{"compound": "Ba2Au4In3Sb", "space_group": "C222", "system": "Pb_In (5-fold site), 1 in 9", "method": "mBEEF", "density of states N(E) averaged over approximately EF ± 0.4 eV [states/eV per atom]": 0.495}
{"compound": "ZrSnTe4", "space_group": "Cmc21", "method": "rev-vdW-DF2", "formation energy per atom [eV atom⁻¹]": -0.54}